Calculated properties

MnCoNiZn (F4̄3m) / r²SCAN / site moments (Mn) 3.30 μB / site moments (Co) 1.34 μB / site moments (Ni) 0.49 μB / site moments (Zn) -0.07 μB
UB2C (R-3m) / r²SCAN / reflectance (450 nm) 42 % / reflectance (550 nm) 44 % / reflectance (633 nm) 48 % / reflectance (650 nm) 49 %
Sr₂CuAuSb₂ (P6̄m2) / r2SCAN+rVV10 / absorption of a small sphere in water (400 to 700 nm) 13 μm²/μm³ / absorption of a small sphere in water (700 to 1350 nm) 1.2 μm²/μm³
C₆H₁₂CoN₈O₈ (P1̄) / r2SCAN+rVV10 shifted to the HSE06 gap / refractive index at long wavelengths 1.68 / electronic permittivity 2.81 / refractive index at 589 nm 1.71 / birefringence at long wavelengths 0.450 / birefringence at 589 nm 0.491 / Abbe number 28
Na₂ZnCoF₇ (Imma) / r2SCAN+U / energy of formation -2.61 eV/atom
C₁₈H₂₆Cl₂N₂ (P1̄) / r2SCAN+rVV10 / computed least direct gap 2.54 eV
Ba₂Pt₄In₃Sn (P4̄m2) / r²SCAN / plasma frequency 3.99 eV / rms Fermi velocity 5.50 ×10⁵ m/s / resistivity times mean free path 17.9 ×10⁻¹⁶ Ω m² / lowest plasma frequency 2.49 eV / highest plasma frequency 4.55 eV / resistivity times mean free path along best axis 13.7 ×10⁻¹⁶ Ω m²
Hf₄PtAl (I422) / r²SCAN / nearest neighbours (Pt–Al) 2.63 Å / nearest neighbours (Hf–Pt) 2.86 Å